First-principles data

| formula | case | method | remark | Cd-Se Wiberg bond order (bond to the leaving group) | intrinsic atomic orbital charge on the central Cd [e] | intrinsic atomic orbital charge on the leaving Se [e] |
|---|---|---|---|---|---|---|
| TS of H3O⁺-assisted aqueous acid hydrolysis of the Cd–Se bond in the Cd(OH)(H2O)2–SeH cluster model of CdSe | 3 further explicit waters, etchant at 1 mol/L, hydrolysis; at this point: 2 Cd-O bonds form and Cd-Se breaks | ωB97M-V/SMD//B3LYP-D4 | a structure keeps a stray imaginary mode | 0.07 | 1.57 | -0.82 |